Task: estimate the vdW-DF3-opt2 result for NaCd2GaO4 [I-42m].
Answer: m_e* 0.18 m₀

Q: What does HSE06 give for BaPdF6 [Fm-3m]?
A: The calculated E_g is 4.60 eV.

Q: What does WC give for tetragonal SnSi2Ge3 [No. 119] (+2% uniaxial strain along [001], other dimensions held)?
A: The strain energy E_s is 3.249 meV atom⁻¹ and the axial stress under uniaxial loading (tensile positive) is 2.283 GPa.

Task: estimate the MACE-MPA-0 (machine-learned potential) result for tetragonal SrPdAuSi2 [No. 119].
Answer: lowest q = 0 optical phonon frequency ν_opt (minus sign if imaginary) 62.07 cm⁻¹